First-principles data

We ran PBEsol on LaAgZnGa2 [#119] and found that its enthalpy of formation is -0.5 eV per atom.
When NbVC [#122] is calculated with HSE06, the enthalpy of formation is -0.5 eV per atom.
When RuCuAl4 [#166] is calculated with MACE-MPA-0 (machine-learned potential), the enthalpy of formation is -0.3 eV per atom.
We ran MS-PBEl on In3AlS6 [#146] and found that its enthalpy of formation is -0.6 eV per atom.